Q: What does HISS give for the double perovskite LiLa2NbO6(010) surface (5.8 Å thin film)?
A: The E_vac − E_VBM is 6.6 eV.

Q: What does r²SCAN give for substitutional Si on the Ga site (Si_{Ga}) in Ba2GaSn6 (Fm-3m) (1 in every 4 substituted)?
A: The near-Fermi-level density of states (DOS, window half-width ≈ 0.4 eV) is 0.486 states/eV per atom.

Q: What does optB88-vdW give for the HfNbMnCo(110) surface (F-43m) (8.7 Å thin film) (remark: doubtful)?
A: The vacuum work function is 4.0 eV.

Q: What does r²SCAN give for MgHf2C (R3m)?
A: The formation enthalpy is -0.6 eV per atom.

Task: estimate the r²SCAN result for Te substituting for Se (5-fold site) in SrLuCuSe3 (Cmcm) (1 in 18).
Answer: theoretical max. energy gap near EF 1.321 eV and theoretical gap between the highest occupied and lowest unoccupied levels 1.321 eV

Q: What does MS-B86bl give for Lu substituting for Sr in SrWO4 (C2/c) (1 in 4)?
A: The total spin moment ms of the cell is 1 μ_B and the maximum local spin moment is 0.539 μ_B.

Q: What does vdW-DF2 give for Hf2TiVO8 (Pmmm)?
A: The maximum local spin moment is 1.015 μ_B.

Task: estimate the r2SCAN+D3(BJ)-ATM result for the In3GaP2Sb2(11-20) surface (R3m) (8.6 Å thin film).
Answer: surface energy 0.6 J/m2